Computed values

Crystal & Space group & Method & Remark & Energy difference ΔE with respect to the Pmn21 phase [meV atom⁻¹] \\
\hline
BeZnSe$_2$ & I$\bar{4}$2d & PBEsol+D3(BJ) & doubtful: it includes the strain energy of another functional's geometry & -8.62 \\
BeCdO$_2$ & Pmc2$_1$ & GGA-PBEsol & - & -21.98 \\